Formula; Space group; Method; Remark; Calculated maximum bandgap in the neighbourhood of the Fermi energy [eV]; Calculated energy gap between occupied and unoccupied states [eV]; Largest atomic spin magnetic moment [μ_B]
monoclinic Mn2Ta2O7; C2/m; HSE06 hybrid DFT; not the ground state; 4.016; 4.016; 4.389